Calculated properties

Within rev-vdW-DF2, the band of the symmetric Si-N stretch of NH bonded to two Si (mixed with the symmetric Si-O stretch of O bonded to C and Si; one mode per cell) at the reacting site after the step N-H* + SiPh(OMe)3 → N-SiPh(OMe)2* + MeOH on β-Si3N4(0001) with 6.0 NH2/nm² and 6.0 NH/nm² (1.5 nm² cell) (remark: the product may have lower forms) is found to have a mean length of the stretching bonds of 1.735 Å.
Ti-alloyed polar Pca2₁ HfO2 with Ti on 6.25% of cation sites ((001) film at +1% biaxial strain, one quasi-random Hf30Ti2O64 cell) was studied in r2SCAN+rVV10, where its mean polar displacement of the anions from their fluorite sites equals 0.268 Å and its mean in-plane stress (positive if tensile) equals 4.2 GPa.
Within binary-encounter-Bethe (BEB) theory on G0W0 levels//ωB97X-D3(BJ), gaseous FeCl(CO)4 (name: tetracarbonylchloroiron) (remark: not checked against measurements) is found to have a total electron-impact ionization cross section at 70 eV of 18.2 Å², a total electron-impact ionization cross section at 100 eV of 18.7 Å², a total electron-impact ionization cross section at 200 eV of 16.2 Å², a total electron-impact ionization cross section at 500 eV of 10.3 Å² and a total electron-impact ionization cross section at 1000 eV of 6.43 Å².
Within r2SCAN molecular dynamics, the recoil ejection of O from the surface of bixbyite-structure Y2O3(111) carrying 3.1 bridging F per square nanometre after fluorination (kick along the outward normal to the O atom, which has 4 O-Y bonds to the surface and lies 1.78 Å below the highest atom, 1.94 nm² cell at 0 K, one trajectory after a recoil of 12.23 eV) is found to have a magnetic moment within the O's atomic spheres (at 4.48 fs) of 0.00 μB, a magnetic moment within the O's atomic spheres (at 9.16 fs) of 0.00 μB, a magnetic moment within the O's atomic spheres (at 13.35 fs) of 0.00 μB, a magnetic moment within the O's atomic spheres (at 19 fs) of 0.37 μB, a magnetic moment within the O's atomic spheres (at 25.59 fs) of 0.67 μB and a magnetic moment within the O's atomic spheres (at 31.81 fs) of 0.75 μB.